First-principles data

* CoGe₂ (No. 64), -1.5% (001) biaxial strain: r²SCAN lowest optical phonon frequency at Γ (imaginary shown as negative) 120.8 cm^-1